Simulation summary

Calculations on Cu-doped Σ9 (221)[1-10] symmetric tilt grain boundary in bcc Mo (one impurity atom per 0.89 nm²) with r2SCAN (remark: not checked against measurements) yield a ΔE<sub>seg</sub>,FS from substitutional bulk Mo, minimum-energy site on either fracture surface, negative if bound of -1.58 eV.